Mn-Be compound MnBe5 in F-43m, double counting: fixed, kelvin: 600 by PBEsol+DMFT at 600 K with a fixed double counting → percentage of magnetic-ion-derived states at the poorer edge of the DMFT gap E_g, reported as 0 if E_g is zero or set by a wide band 0.0 %
molybdenum chromium silicide Mo2CrSi6 in I4/mmm by r2SCAN meta-GGA → mass density 5.94 g/cm3, formation energy ΔE_cp relative to the most competing phases 17 meV per atom, crystal binding energy relative to isolated atoms 5.14 eV per atom, total DOS at the Fermi energy 0.06 per eV per atom
ZrGeO4 in I41/amd by HSE06 hybrid DFT → theoretical E_g 6.31 eV
sodium iron oxide Na2FeO3 in C2/c by r2SCAN+U → mass density 3.35 g/cm3
bismuth chloride BiCl3 in Pca21 by r2SCAN+D4 → ΔE_f -1.17 eV per atom [experimental value: BiCl3 (phase not stated): formation enthalpy = -379.1 kJ/mol (298 K)]
scandium beryllium germanide Sc3Be4Ge4 in P-3m1 by r2SCAN meta-GGA → volume 15.7 Å3/atom
MnVO4 in Cm by r2SCAN+U → ΔE_f -2.17 eV per atom
cubic BaVO3 by r2SCAN+U+rVV10 → ΔE_f -2.90 eV per atom